compound & symmetry & method & volume [Å³/atom] \\
\hline
Ba$_3$ZrTi$_2$O$_9$ & #35 & PBEsol & 13.5 \\